According to r2SCAN meta-GGA, Pd2Au16In9 (#107) (pair in the close arrangement) has a near-Fermi-level density of states (DOS, window half-width ≈ 0.4 eV) of 0.310 states/eV per atom and a defect–defect interaction energy (negative if attractive) of -0.013 eV.

At the SOGGA11 level, Pd2CuSn (P4/mmm) shows a near-Fermi-level density of states (DOS, window half-width ≈ 0.4 eV) of 0.419 states/eV per atom.